Computed values

* SrPbHf2O6 (Amm2, No. 38): SevenNet-0 (machine-learned potential) shear modulus (Hill average) 74.94 GPa, Young's modulus (Hill average) 188.8 GPa, Poisson's ratio (Hill average) 0.259, longitudinal speed of sound in a polycrystal 5.133 km/s, transverse speed of sound in a polycrystal 2.926 km/s, elastic Debye temperature 399.9 K
* ordered Sn0.2Si0.8C (P3m1, No. 156): MACE-MPA-0 (machine-learned potential) shear modulus (Hill average) 126.0 GPa, Young's modulus (Hill average) 310.4 GPa, elastic constant C11 379.4 GPa, elastic constant C12 102.5 GPa, elastic constant C13 81.80 GPa, elastic constant C33 450.1 GPa
* LuLaIr6B4 (P6/mmm): PET-OMat-S (machine-learned potential) shear modulus (Hill average) 113.8 GPa, Young's modulus (Hill average) 295.2 GPa, elastic constant C11 428.7 GPa, elastic constant C12 118.5 GPa, elastic constant C13 198.8 GPa, elastic constant C33 298.1 GPa
* InTe (R3m): PBE+D3(BJ) shear modulus (Hill average) 13.53 GPa, Young's modulus (Hill average) 34.12 GPa, energy relative to the P63/mmc structure -2.94 meV/atom, Poisson's ratio (Hill average) 0.261
* Mg2Pb (Fm-3m): PET-OMat-S (machine-learned potential) shear modulus (Hill average) 20.55 GPa, Young's modulus (Hill average) 50.71 GPa, elastic constant C11 56.86 GPa, elastic constant C12 19.21 GPa, elastic constant C44 21.79 GPa, Poisson's ratio (Hill average) 0.234 [expt.: shear modulus 28.4 GPa (Voigt average from measured stiffnesses), Young's modulus 68.2 GPa, C11 71.7 GPa, C12 22.1 GPa, C44 30.9 GPa, Poisson's ratio 0.21]
* TiCu (Pmma): MACE-MPA-0 (machine-learned potential) (remark: doubtful: the cell is unstable against strain in DFT) shear modulus (Hill average) 29.81 GPa, Young's modulus (Hill average) 82.62 GPa, Poisson's ratio (Hill average) 0.386, longitudinal speed of sound in a polycrystal 4.999 km/s, transverse speed of sound in a polycrystal 2.155 km/s, elastic Debye temperature 297.9 K [expt.: Cu0.5Ti0.5 (alloy, amorphous): Debye temperature 326 K (calorimetric, melt-spun ribbon, from low-temperature T^3 term, pulse calorimetry); TiCu (amorphous): Young's modulus 96.7 GPa (293 K), Poisson's ratio 0.36 (293 K)]
* titanium hydride (Fm-3m, No. 225), lattice parameters set to ZrH2 values: PET-OMat-S (machine-learned potential) shear modulus (Hill average) 18.89 GPa, Young's modulus (Hill average) 49.99 GPa, elastic constant C11 79.69 GPa, elastic constant C12 30.80 GPa, elastic constant C44 15.89 GPa, Poisson's ratio (Hill average) 0.323
* neighborite (sodium magnesium fluoride): PET-MAD-S 1.6 (machine-learned potential) shear modulus (Hill average) 46.50 GPa, Young's modulus (Hill average) 116.7 GPa, Poisson's ratio (Hill average) 0.255, longitudinal speed of sound in a polycrystal 6.728 km/s, transverse speed of sound in a polycrystal 3.858 km/s, elastic Debye temperature 572.2 K [expt.: shear modulus 46.7 GPa (orthorhombic perovskite, single crystal, 298 K, isotropic average)]